HfSnSSe3 [Pm], two-dimensional crystal, 3 layers | HSE06+D3(BJ) | ionization potential (IP) 6.49 eV
Cu2HgIn2S5 [Cm], (0 1 0) face, 3.9 Å film | r2SCAN+rVV10 | ionization potential (IP) 5.07 eV
ZrSn2S2Se4 [Cm], sheet, 1 layer | rVV10 (remark: doubtful) | ionization potential (IP) 6.10 eV
Sr4HgPb2 [R-3m], (0001) face, 9.2 Å film | DFT-PBEsol | ionization potential (IP) 2.65 eV
ordered Hf0.5Ti0.5S2 [C2/m], two-dimensional crystal, 3 layers | HSE06+D3 | ionization potential (IP) 6.62 eV
GdTlSe2 [R-3m], (11-20) face, 6.2 Å film | hybrid DFT (HSE06) | ionization potential (IP) 4.38 eV
Rb2NaP [P6_3/mmc], (10-10) face, 13.7 Å film | DFT (r2SCAN) | ionization potential (IP) 2.23 eV
Ba4SbTe2Cl [I4/mmm], (1 0 0) face, 3.4 Å film | r2SCAN+D3(BJ)-ATM | ionization potential (IP) 3.03 eV